An F atom (in F3S; bonded to S; one of 3 alike) of reacted SF6 (split into F3S (on N) and 3 × F (on Al)) on pristine AlN(10-10) (coverage 1.08 × 10¹⁴ cm⁻²) was studied in r2SCAN ΔSCF on r2SCAN+rVV10 geometries (remark: its lab check passed, but had no case like this; other products may be lower; less sure, as electrons probably drifted into a level that the hole pulls down), where its EB(F 1s) (adsorbate-free surface E_vac = 0, calibrated to one experimental line) equals 694.28 eV. Within r2SCAN ΔSCF on r2SCAN+rVV10 geometries, an F atom (in C2H6FSi; bonded to Si, and to Ru of the surface) of reacted SiMe3F (split into C2H6FSi (on Ru) and CH3 (on Ru)) on bare Ru(0001) (coverage 0.99 per nm²) (remark: its lab check passed, but had no case like this; other products may be lower) is found to have a F 1s core-level binding energy (CLBE, Fermi-level reference, aligned to one measured peak) of 685.20 eV. An F atom (bonded to C; one of 6 alike) of intact adsorbed hexafluoroacetylacetone (enol) on clean Ir(111) surface (coverage 0.98 × 10¹⁴ cm⁻²) was studied in r2SCAN ΔSCF on r2SCAN+rVV10 geometries (remark: its lab check passed, but had no case like this), where its F 1s core-level binding energy (CLBE, Fermi-level reference, aligned to one measured peak) equals 686.89 eV. An F atom (bonded to C, and to Ti of the surface; one of 2 alike) of intact adsorbed CF3COOH on pristine TiN(100) (coverage 0.86 × 10¹⁴ cm⁻²) was studied in RPBE ΔSCF on r2SCAN+rVV10 geometries (remark: its lab check passed, but had no case like this; at best metastable, as a reacted form is lower), where its F 1s core-level binding energy (CLBE, Fermi-level reference, aligned to one measured peak) equals 688.91 eV. An F atom (in CHF; bonded to C) of reacted CF2 (split into CHF (with H from the slab, on O) and F (on Hf)) on hydroxylated monoclinic HfO2(-111) surface (2.3 terminal OH/nm², 2.3 bridging OH/nm²) (coverage 0.76 × 10¹⁴ cm⁻²) was studied in r2SCAN ΔSCF on r2SCAN+rVV10 geometries (remark: its lab check passed, but had no case like this; other products may be lower; less sure, as electrons probably drifted into a level that the hole pulls down), where its EB(F 1s) (adsorbate-free surface E_vac = 0, calibrated to one experimental line) equals 693.67 eV. Within PBEsol ΔSCF on r2SCAN+rVV10 geometries, an F atom (in a molecule with no bond to the surface; bonded to C; one of 6 alike) of intact adsorbed hexafluoroacetylacetone (enol) on hydroxylated α-Al2O3(0001) termination with 15.3 μ-OH/nm² (coverage 0.73 × 10¹⁴ cm⁻²) (remark: its lab check passed, but had no case like this; at best metastable, as a reacted form is lower; less sure, as electrons probably drifted into a level that the hole pulls down) is found to have an EB(F 1s) (adsorbate-free surface E_vac = 0, calibrated to one experimental line) of 693.39 eV. An added F atom (bonded to 2 Hf at 2.23 to 2.45 Å and 1 W at 2.31 Å; 1.9 Å into the orthorhombic Hf0.5Zr0.5O2 from the electrode's outer plane that the polarization points away from) at F on O's site (1.9 Å into the orthorhombic Hf0.5Zr0.5O2 from the electrode's outer plane that the polarization points away from) in a stack of orthorhombic-phase Hf0.5Zr0.5O2 layer contacted on both sides by W(001), with oxygen added at 6.0 atoms nm⁻² was studied in LAK ΔSCF on r2SCAN geometries (remark: atoms' shifts narrowly missed their lab check; one small model of the interface; the stack has a lower, rebuilt form; the oxide's binding energies are probably too high), where its F 1s core-electron binding energy (CEBE) from the Fermi level, with one-line calibration to experiment equals 685.23 eV. Within r2SCAN ΔSCF on r2SCAN+rVV10 geometries, an F atom (bonded to C) of gaseous fluoromethane (CH3F) (single molecule in vacuum) is found to have a F 1s ionization potential (IP, relative to vacuum, aligned to one experimental line) of 692.85 eV, a F 1s core-level shift with respect to H-bound F in gaseous HF of -1.46 eV, an initial-state term of ΔEB(F 1s) relative to F attached to H in HF gas of -0.36 eV and a final-state contribution to the F 1s core-level shift relative to F bonded to H in gas-phase HF of -1.10 eV.